First-principles data

| Crystal | Space group | System | Functional | Remark | Result |
|---|---|---|---|---|---|
| β-Si3N4 | P63/m | Re on Si's site, net spin 2 μB at charge +1 and 1 μB at charge 0 | HSE | - | (0/+) charge transition level above the VBM 2.16 eV; (0/+) charge transition level below the CBM 3.60 eV |
| [ZnF4]2- in aqueous media | - | tetrahedral geometry, singlet state | B3LYP-D4/C-PCM with no outer waters | - | max. harmonic vib. freq. 439 cm⁻¹ |
| P63mc ZnO containing 2.6×10²¹ cm⁻³ of Se_O substitutional defects (6.25% of O sites) | - | neutral dopants arranged periodically, fixed undoped r2SCAN cell, without spin-orbit interaction | LAK on r²SCAN geometries | not checked against measurements | ΔEC on doping (host-core aligned) 0.195 eV; remaining spectral weight at the bottom of the conduction band 91 %; CBM weight on Se 2.3 % |
| amorphous SiO2 with 4.1 OH per nm² | - | reaction O-[C3H9Si]* + MoOCl4 → O-MoCl4(O[C3H9Si])* at a full inhibitor layer of (dimethylamino)trimethylsilane (bound by SiMe3(NMe2) + H* → SiC3H9* + C2H7N; 2.8 per nm²), 1.45 nm² cell, gas at 10 Pa | transition-state theory on HSE06-D3(BJ)//r²SCAN+rVV10 | not checked against measurements; one patch of a glass that a learned potential made; the product can fall back, so it assumes a further step that takes 1 s; the slab has a lower form; with estimated vibrations | log10 of the net rate per site in s⁻¹ at 250 °C, ignoring competing reactions -15.8; log10 of the net rate per site in s⁻¹ at 400 °C, ignoring competing reactions -14.2; log10 of the net rate per site in s⁻¹ at 550 °C, ignoring competing reactions -14.2 |
| Cp overlayer on the mixed Co/Si-terminated (100) face of CoSi | - | surface cell area 1.56 nm² | rev-vdW-DF2 | not checked against measurements | average formation energy per adsorbate at a coverage of 5.1 nm⁻², relative to gas-phase CH4 and H2 5.93 eV |
| Al adatom on Al-terminated L12 Al3Sc(210) | - | bulk-truncated surface, most stable termination | r²SCAN | not checked against measurements; this ideal face wouldn't be stable in equilibrium | effective formation energy with chemical potentials set by the stoichiometric bulk crystal at 300 °C -0.35 eV |
| amorphous Ga-Zn-O with Ga:Zn = 1:2 | - | Zn atom (neighbours O at 1.89, 1.96 and 2.03 Å; nearest metal Zn at 2.86 Å; 1.92 Å from the defect) at an O vacancy (charge +1; the missing O was bonded to 1 Ga and 3 Zn; nearest metals Zn at 1.6 Å, Zn at 1.9 Å, Zn at 2.2 Å, Ga at 3.2 Å and Zn at 3.2 Å) | HSE06 on r²SCAN geometries | not checked against measurements; a learned potential made the glass; the isotropic part lacks core polarization; this form is never the stable one in HSE06 | a_iso(⁶⁷Zn) 162 MHz; principal ⁶⁷Zn hyperfine coupling constant of smallest magnitude 152 MHz; intermediate-magnitude principal value of the ⁶⁷Zn hyperfine tensor 156 MHz; ⁶⁷Zn hyperfine tensor eigenvalue of greatest magnitude 179 MHz |
| acetylacetone (enol) adsorbed on Si(100)-(2×1), with one H on each dimer atom | - | coverage 0.85 per nm², reacted: C5H9O2 (with H from the surface, on Si) | ωB97M-V//r²SCAN+rVV10 | not checked against measurements; other products may be lower | reaction energy for chemisorption from the gas, with reaction at the surface (negative = exothermic) -1.41 eV |